Simulation summary

With HISS, we obtain for oxygen vacancy occupied by one hydrogen atom in low-density amorphous InGaZnO4 (ρ = 4.75 g/cm³) (site average) (remark: a learned potential made the glass; not checked against measurements) a reaction energy per H atom for vacancy filling by H2 gas (negative if favourable), vacancy charge 0 empty and +1 filled, EF at the conduction band minimum of 0.11 eV and a reaction energy per H atom for vacancy filling by H2 gas (negative if favourable), vacancy charge +2 empty and +1 filled, EF at the conduction band minimum of -1.45 eV.